DFT results

## cubic Na6CaBr8 (space group Fm-3m)
r2SCAN with spin–orbit coupling results
valence-band spin splitting Δ_v: 0.00 meV
α (VB spin splitting): 0.00 eV Å
conduction-band spin splitting Δ_c: 0.00 meV
spin-splitting parameter α of the conduction band: 0.00 eV Å